First-principles data

- W2Ca3O9 in R-3m: HSE formation energy from the elements -2.61 eV per atom
- GaRhLa in Amm2: r²SCAN+SOC formation energy from the elements -0.82 eV per atom
- HfTiMnIr in P4mm: RPA@r²SCAN formation energy from the elements -0.65 eV per atom
- LaScO2Te in I4mm: r²SCAN formation energy from the elements -3.08 eV per atom
- TaTiK2O6 in Fm-3m: DFT-LDA formation energy from the elements -2.83 eV per atom
- Au3SbSe4 in I-42m: HSE formation energy from the elements 0.01 eV per atom
- HfMo2Si2C5 in P3m1: MACE-MPA-0 (machine-learned potential) formation energy from the elements 0.10 eV per atom
- VZrSe2Te2 in P3m1: vdW-DF2 formation energy from the elements -0.77 eV per atom
- SrGeSSe in P4/mmm: HSE formation energy from the elements -1.07 eV per atom
- CoRhBaP2 in I-4m2: GGA-PBEsol formation energy from the elements -0.95 eV per atom
- PdK2ClBr3 in Amm2: HSE formation energy from the elements -1.43 eV per atom
- Pt2CoMn9 in P-3m1: AM05 (remark: not the ground state; doubtful: it includes the strain energy of another functional's geometry) formation energy from the elements -0.06 eV per atom
- Ge6SeS5 in Cm: DFT-LDA (remark: doubtful: it includes the strain energy of another functional's geometry) formation energy from the elements -0.32 eV per atom
- Al2C3N6 in R-3c: SevenNet-l3i5 (machine-learned potential) formation energy from the elements -0.51 eV per atom
- CdCa2TeO6 in R3: GGA-PBEsol formation energy from the elements -2.01 eV per atom
- NbWC in P-3m1: MS1 formation energy from the elements -0.22 eV per atom